Crystal  Symmetry  Functional  Width of the hyperbolic range of photon energy [eV]  Chroma C*  Lightness L*  Redness a*  Yellowness b*  Least plasma energy over polarisations [eV]
Sr3Ga4  Immm  r2SCAN  0.00  5  73.6  3  4  2.02
tetragonal Ti2ZrHfAs2  I4mm  r2SCAN  0.00  2  76.2  1  1  2.10